First-principles data

bare Ge(100) showing the p(2×2) buckled-dimer structure, reaction AlMe3 → AlMe2* + Me* (dissociative adsorption), 1.28 nm² cell; HSE06-D3(BJ)//r2SCAN+rVV10 (remark: not checked against measurements; a more strongly bound state lies off this path); reactant adsorption energy (negative if bound): -0.68 eV
α-quartz SiO2(0001) slab terminated with 9.7 fluorine atoms per nm², etch step (*O)SiF3 + ClF3(g) → *OClF2 + SiF4(g) (ClF3 breaking the last Si-O back bond; once the site has reacted with 1 HF), 1.44 nm² cell; HSE06-D3(BJ)//r2SCAN+rVV10 (remark: not checked against measurements); E_ads of the reactant (negative if bound): -0.19 eV; energy of the separated products relative to the separated reactants: 0.07 eV; rxn energy (sep. reactants → sep. products, best site found): -0.12 eV; final-state energy relative to the separated reactants (products still adsorbed): -0.11 eV
H-passivated Si(111), reaction SiH3CH3(g) + H* → SiH2CH3* + H2(g) (exchange with a surface group; the two bonds swap partners) at a surface Si atom, 1.15 nm² cell; ωB97M-V//r2SCAN+rVV10 with a CCSD(T) cluster correction (remark: not checked against measurements); reactant adsorption energy (negative if bound): -0.22 eV; overall reaction energy, from separated reactants to separated products: -0.21 eV; reaction energy excluding product desorption (separated reactants to adsorbed products): -0.25 eV; desorption energy of the gaseous product: 0.04 eV